Calculated properties

According to DD-PBE0 on HSE06 geometries, interstitial O in hexagonal La2O3 [P-3m1] (charge -1, spin 1/2, about C2h symmetry, nucleus: La with 8 O at 2.35 to 2.85 Å, 2.65 Å from the atom with the most spin, mean of 4 alike) (remark: this charge is never the stable one; the isotropic part lacks core polarization) has a ¹³⁹La Fermi contact hyperfine coupling of -13.4 MHz and an anisotropic HF constant b of ¹³⁹La (defined by A∥ = a + 2b) of 1.73 MHz.